Calculated properties

| Compound | Case | Method | Remark | Quadrupole coupling C_Q of ²H [MHz] | Field-gradient asymmetry η |
|---|---|---|---|---|---|
| amorphous InGaZnO4 of low density (5.53 g/cm³) | H atom (neighbours Zn at 1.76 Å (which has 3 O), In at 1.94 Å (5 O); nearest O at 2.44 and 2.51 Å) at interstitial H (charge -1; as H on metal; nearest metals Zn at 1.8 Å, In at 1.9 Å, Zn at 2.5 Å, Ga at 2.8 Å and In at 3.1 Å) | HSE06 on r²SCAN geometries | such values missed their lab check, which had only other elements; a learned potential made the glass; usually not the lowest form at this charge | -0.033 | 0.67 |